Calculated properties

With r²SCAN+rVV10, we obtain for a Cl atom (bonded to 3 Ta of the surface) of reacted AlMe2Cl (split into C2H5Al (on Ta), H (on Ta) and Cl (on Ta)) on Ta(110) (clean surface) (coverage 0.81 per nm²) (remark: other products may be lower) a shortest Cl(adsorbate)–Ta(surface) bond length of 2.54 Å, a length of the longest bond from chlorine to surface tantalum of 2.63 Å and a vertical position with respect to the top non-H surface atom prior to adsorption of 1.9 Å.